DFT results

Crystal & Space group & Case & Method & Result \\
\hline
Cs$_2$AuBi & Cmcm, orthorhombic & +3% biaxial strain in the (001) plane & PBEsol+D3(BJ) & calculated direct gap E$_g$,dir 0.713 eV \\
PdPtGe & P6$_3$mc, hexagonal & - & AM05 & E$_{form}$ -0.49 eV per atom \\
W$_3$Ag$_2$Ni & P4/mmm, tetragonal & - & HSE03 & elastic stiffness c33 293.7 GPa; elastic stiffness c44 110.2 GPa; ν (Hill average) 0.360; aggregate compressional wave velocity V$_P$ 4.545 km s⁻¹; polycrystalline transverse sound velocity 2.126 km s⁻¹; Debye temperature derived from elastic moduli 288.1 K \\
Fe$_2$MnPd & Fm$\bar{3}$m, cubic & at 15 GPa & HSE06 & net magnetization 2.55 μB per atom \\
TaRu3 & I4/mmm & - & r²SCAN & incompressibility 297 GPa \\
C6Cl2N2S4 & P21/c & at 8 GPa & HSE06+D3(BJ) & calculated band gap 0.69 eV \\
CuInHf2O6 & R3 & - & GW (G0W0@PBEsol) & calculated band gap 2.33 eV \\
C$_{22}$H$_{18}$O$_2$ & P$\bar{1}$, triclinic & at 3 GPa & rVV10 & calculated direct gap E$_g$,dir 1.883 eV \\
AgScSe$_2$ & Ama2, orthorhombic & - & r²SCAN & E$_{form}$ -1.10 eV per atom \\
Ba2BiTaO6 & C2/m & +1.5% uniaxial strain along [001] & PBEsol & volume 15.6 Å³/atom \\
V$_2$FePt$_9$ & P4/mmm, tetragonal & - & PET-OMat-S (machine-learned potential) & elastic stiffness c44 119.5 GPa; ν (Hill average) 0.321; aggregate compressional wave velocity V$_P$ 4.377 km s⁻¹; polycrystalline transverse sound velocity 2.247 km s⁻¹; Debye temperature derived from elastic moduli 304.1 K \\
CdSr$_2$PtO$_5$ & Immm, orthorhombic & - & SevenNet-0 (machine-learned potential) & lowest zone-centre optic mode frequency (negative when imaginary) -216.1 cm-1 \\